Simulation summary

Q: What does transition-state theory on rev-vdW-DF2//r2SCAN+rVV10 give for the reaction MoO2Cl2 → MoO2Cl* + Cl* on clean Co(0001) (supercell area 0.84 nm², p_gas = 10 Pa) (remark: this method missed its lab check on sticking probabilities; an upper limit; no saddle was found)?
A: The decadic logarithm of the reaction probability per incident molecule at 250 °C is 0.0.

Q: What does DD-PBE0 on HSE06 geometries give for the H-H pair (H_i–H_i) in rutile TiO2 (P42/mnm, tetragonal) (charge +1, spin 1/2, about C1 symmetry, nucleus: Ti with 6 O at 1.99 to 2.04 Å, with the most spin) (remark: hardly checked against measurements for such a metal; this charge is never the stable one; much of the isotropic part may be the PAW potential's error; the orbital term is left out, and may be large)?
A: The ⁴⁷Ti isotropic hyperfine coupling constant is 21.9 MHz.

Task: estimate the transition-state theory on r2SCAN+rVV10 result for the reaction AsH2C(CH3)3(g) → AsHC(CH3)3* + H* (dissociative adsorption; AsHC(CH3)3 goes to the Si atom and H to the Ge atom) at the two atoms of one dimer (bare Si and bare Ge) on otherwise hydrogen-covered silicon (001)-(2×1) surface (surface cell area 2.36 nm²) (remark: this method missed its lab check on barriers).
Answer: base-10 logarithm of the rate constant (s⁻¹) at 400 °C, with the adsorbed state as the initial state 9.1, base-10 logarithm of the rate constant (s⁻¹) at 600 °C, with the adsorbed state as the initial state 10.0, base-10 logarithm of the rate constant (s⁻¹) at 800 °C, with the adsorbed state as the initial state 10.5 and base-10 logarithm of the rate constant (s⁻¹) at 1000 °C, with the adsorbed state as the initial state 10.9

Task: estimate the binary-encounter-Bethe (BEB) theory on Hartree-Fock orbitals with an ωB97M-V threshold result for gaseous Si(SiMe3)F3 (name: trifluoro(trimethylsilyl)silane) (remark: not checked against measurements).
Answer: total electron-impact ionization cross section at the peak 15.9 Å² and E(σ_max) for electron-impact ionization 84 eV

Task: estimate the rev-vdW-DF2//r2SCAN+rVV10 result for (ethylcyclopentadienyl)(pyrrolyl)ruthenium adsorbed on a full inhibitor layer of butanethiol (bound by BuSH → C4H9S* + ½ H2; 5.7 per nm²), less one molecule per cell, on clean Ru(0001) (1.57 nm² surface unit cell) (remark: not checked against measurements).
Answer: molecular adsorption energy (negative if bound) -0.57 eV

Task: estimate the BEEF-vdW on rescaled rev-vdW-DF2 geometries result for one Br atom replacing one Si atom 3.1 Å under the Si-terminated (011) face of PtSi (lattice parameters b < a < c) (remark: the same calculation in rev-vdW-DF2 missed its lab check on pure metals).
Answer: ΔE for host + HBr(g) → host with Br replacing one Si + ½ H2(g) + Si(s) 3.35 eV and segregation energy relative to the equivalent site 5.1 Å below the surface (negative if this site is favored) 0.16 eV

Q: What does RPBE-D3//r2SCAN+rVV10 give for PH3 adsorbed on the clean, buckled-dimer Si(100)-p(2×2) surface (not dissociated, surface concentration 0.85E14 cm-2) (remark: the same calculation in r2SCAN+rVV10 missed its lab check)?
A: The adsorption energy, negative when adsorption is favourable is -1.08 eV.

Q: What does rev-vdW-DF2 with HSE06 band edges give for N in an interstitial position (N_i) in 2H-WSe2 (P63/mmc, hexagonal) (Δμi = 0 for all elements, relative to the elemental phases) (remark: a lower state may be missing; not checked against measurements)?
A: The midgap formation energy is 2.09 eV and the q minimizing the formation energy E_f(q) at EF = Eg/2 above the VBM is -1 e.

Task: estimate the ωB97M-V//ωB97X-D3(BJ) result for gaseous AsH(CF3) (name: hydrido(trifluoromethyl)arsenic).
Answer: As(4p) character of the attached electron's orbital at the anion's equilibrium geometry 93 % and rms radius of the added electron's orbital at the anion equilibrium geometry 1.7 Å

Task: estimate the r2SCAN+rVV10 result for C5Me5H adsorbed on α-cristobalite SiO2(101) with 4.9 single silanols per nm² (not dissociated, surface concentration 0.61E14 cm-2) (remark: this method missed its lab check).
Answer: adsorption energy, negative when adsorption is favourable -0.86 eV

Task: estimate the HSE06 on r2SCAN geometries result for an O atom (of a hydroxyl; neighbours Zn at 2.05 Å (which has 5 O), Zn at 2.11 Å (5 O), In at 2.23 Å (5 O); H at 0.976 Å; 0.98 Å from the defect) at interstitial H (charge -1; as a hydroxyl; nearest metals Zn at 2.5 Å, Zn at 2.6 Å, Ga at 2.7 Å, In at 2.8 Å and Ga at 3.0 Å) in amorphous In-Ga-Zn oxide (In:Ga:Zn = 2:1:1) (remark: such values missed their lab check; a learned potential made the glass; the structure isn't a minimum in HSE06; metals trap two of the electrons, and in HSE06 such forms are almost never as stable as charge +1; includes a lasting rearrangement of the glass).
Answer: ¹⁷O quadrupolar coupling constant C_Q -5.52 MHz and quadrupolar asymmetry 0.51

Q: What does RPBE-D3//r2SCAN+rVV10 give for EtOH adsorbed on amorphous Si2N2O with 1.7 NH2, 3.4 OH and 3.4 NH per nm² (not dissociated, surface concentration 0.85E14 cm-2) (remark: not checked against measurements; one small patch, and a learned potential made the glass; the surface is metastable, as it has a lower form)?
A: The adsorption energy, negative when adsorption is favourable is -0.84 eV.

Task: estimate the PBE0-D3(BJ)//ωB97X-D3(BJ) result for the initial complex formed by Ni(CH2CHCH2)2 and Si2H6 en route to Ni(CH2CHCH2)(SiH3) and SiH3CH2CHCH2 via gas-phase silylation (multiplicity: singlet) (remark: not checked against measurements).
Answer: relative enthalpy at 298 K (vs. separated reactants) -7.3 kJ/mol

Task: estimate the HSE06 result for K in an interstitial position (K_i) in CuAu-ordered GaAlAs2 (ordered alloy).
Answer: nearest-neighbor K-Ga distance (charge state +1) 2.71 Å

Q: What does transition-state theory on r2SCAN+rVV10 give for the reaction Si2Cl6 → Si(SiCl3)Cl2* + Cl* on bare TiN(100) (1.16 nm² cell, gas at 10 Pa) (remark: this method missed its lab check on sticking probabilities; a lower path may exist; an unconfirmed saddle; the adsorbed molecule has a nearly broken bond; with estimated vibrations)?
A: The log10 of the prefactor of the reaction from the adsorbed state in s⁻¹ at 250 °C is 12.8 and the log10[k(250 °C)/s⁻¹] for the adsorbed precursor state reacting is 11.1.

Task: estimate the PBE0-D3(BJ)//ωB97X-D3(BJ) result for the gas-phase dissociation Htriaz → CH3CHNNNHCH(CH3)2 + CH3 (parent molecule: 1,3-diisopropyltriazene) (remark: not checked against measurements).
Answer: 0 K bond dissociation energy 2.83 eV

Q: What does r2SCAN give for an O atom (bonded to 2 In and 1 Ga; 3.04 Å from the defect) at interstitial H (charge -1; as H on metal; nearest metals Ga at 1.6 Å, Ga at 2.0 Å, Ga at 2.4 Å, In at 3.1 Å and Ga at 3.2 Å) in amorphous In-Ga oxide (In:Ga = 1:5) (remark: not checked against measurements; a learned potential made the glass; usually not the lowest form at this charge; without the cell's charged background, about 0.2 eV higher per unit of positive charge; with the core hole its sign may differ)?
A: The initial-state O 1s core-level binding energy shift relative to the O average in the defect-free film is -0.55 eV and the initial-state O 1s core-level shift (CLS) from the same atom's binding energy in the pristine structure is 0.09 eV.

Q: What does r2SCAN with a full core hole give for an O atom (neighbours Ga at 1.81 Å (which has 4 O), Zn at 1.96 Å (4 O), In at 2.11 Å (5 O)) in non-crystalline In–Ga–Zn oxide with [In]:[Ga]:[Zn] = 1:3:2 (defect-free, melt-quenched sample 2, broadened by 1 eV, energy scale aligned to the experimental peak of ZnO) (remark: not checked against measurements; a learned potential made the glass)?
A: The O K-edge XAS peak cross-section (1st of 3 peaks) is 0.77 Mb, the O K-edge XAS peak cross-section (peak 2 of 3) is 0.81 Mb and the O K-edge XAS peak height (absolute cross section, 3rd of 3 peaks) is 0.95 Mb.

Task: estimate the scalar-relativistic r2SCAN result for an isolated pair of neutral I and Ta atoms (lowest electronic state found, classical scattering by the repulsive part of the potential, by centre-of-mass energy) (remark: not checked against measurements).
Answer: momentum-transport cross section for collisions at 100 eV 5.85 Å², momentum-transport cross section for collisions at 300 eV 3.73 Å², momentum-transport cross section for collisions at 1000 eV 2.11 Å² and momentum-transport cross section for collisions at 3000 eV 1.19 Å²

Q: What does RPBE + transition-state theory with a kT/h prefactor give for an N dangling bond (backed by two Si) near the interface of Si3N4 on Si(001) (3.0 Å into the amorphous Si3N4 from interface 1, total charge 0, reaction: N• + H2 → N-H + H) (remark: one path at one site in one model; the released atom ends up bonded, not free; an end point may not be fully relaxed; not checked against measurements)?
A: The log10 of the reverse-reaction rate per second with zero-point vibrational energy correction, 125 °C is 1.5 and the log10 of the reverse-reaction rate per second with zero-point vibrational energy correction, 400 °C is 6.4.

Task: estimate the one-shot HSE06 on r2SCAN+rVV10 orbitals and geometries result for a free-standing (001) film of 6 cation layers cut from non-polar orthorhombic (Pbcn) Hf0.5Zr0.5O2 (indexed on a 5.0 × 5.7 × 5.2 Å cell, Hf and Zr in alternate planes, bare) (remark: not checked against measurements; the k-mesh can miss a band edge).
Answer: χ (bulk CBM, two-surface average) 1.94 eV

Task: estimate the r2SCAN+rVV10 result for a free-standing (0001) film of 6 cation layers cut from layered hexagonal (P63/mmc) ZnO (indexing cell: 3.4 × 3.4 × 4.4 Å, adsorbates: none) (remark: not checked against measurements).
Answer: surface stress component parallel to the 3.42 Å lattice vector (positive = tensile) 2.85 N/m, τ⊥ (surface stress normal to the 3.42 Å cell edge, tension positive) 2.84 N/m and absolute value of the shear surface stress τxy with x parallel to the 3.42 Å lattice vector 0.00 N/m

Task: estimate the ωB97M(2) with measured sublimation enthalpies and rev-vdW-DF2's formation energy of the solid result for the reaction 2 Al(CH3CH(CH2)CH3)3(g) + IrCp(CO)2(g) → IrAl(s) + AlCp(g) + 6 CH3C(CH2)CH3(g) + 2 CO(g) + 3 H2(g) (remark: the same calculation in ωB97M-V missed its lab check).
Answer: enthalpy change of the reaction at 298 K 4.40 eV

Q: What does r2SCAN give for an In atom (bonded to 4 O at 1.99 to 2.11 Å) in amorphous In-Ga-Zn oxide (In:Ga:Zn = 1:1:2) (defect-free, quenched sample 1) (remark: such values missed their lab check, which had only other elements; a learned potential made the glass)?
A: The ¹¹⁵In quadrupolar coupling constant C_Q is -335 MHz and the quadrupolar asymmetry is 0.27.